DFT results

According to DFT (r2SCAN), Ca$_{6}$S$_{5}$Se in C2/m (uniaxial [100] strain of -3%) has a static k value of 10.7.